Simulation summary

orthorhombic GeSiO4 (#65); DFT-PBEsol; m_e*: 0.32 m_e